First-principles data

Formula  Symmetry  Functional  Result
cubic perovskite RbMgF3  Pm-3m  r²SCAN  E<sub>f</sub> -3.54 eV/atom
cubic titanium nickel silicide Ti<sub>3</sub>Ni<sub>2</sub>Si  Fd-3m  PBEsol  density ρ 5.95 g cm⁻³; energy above the convex hull of competing phases 9 meV/atom; DOS(E<sub>F</sub>) 1.36 per eV per atom